Task: estimate the PBEsol on HSE06 geometries result for N on O's site next to interstitial Cu in α-quartz SiO2 (space group P3221) (charge -1, spin 1/2, about C1 symmetry, nucleus: Cu with 1 N at 1.90 Å, 1 Si at 2.31 Å and 1 O at 2.36 Å, part of the defect and with the most spin) (remark: transition-metal guests' couplings missed their lab check; this charge is never the stable one).
Answer: Fermi contact contribution to the ⁶³Cu hyperfine coupling 2365 MHz and ⁶³Cu anisotropic hyperfine constant b (A∥ = a + 2b) 42.4 MHz